Computed values

We ran ωB97M-V//ωB97X-D3(BJ) on gaseous Se(NEtMe)2 (name: bis(ethylmethylamido)selenium) (remark: not checked against measurements; the ion is at best metastable) and found that its IP_ad is 7.12 eV.
We ran B2GP-PLYP-D3(BJ)//ωB97X-D3(BJ) on gaseous MnCp(CO)2(NH3) (name: amminedicarbonyl(cyclopentadienyl)manganese) (remark: not checked against measurements; the double hybrid and the other functionals disagree) and found that its IP_ad is 7.09 eV.